Simulation summary

Calculations on MgP2 [P21/c, monoclinic] with r2SCAN yield an effective hole mass along the crystallographic c axis of 0.30 m₀, a hole mass along the b-axis of 9.8 m₀ and a mh* (⊥ bc plane) of 28 m₀.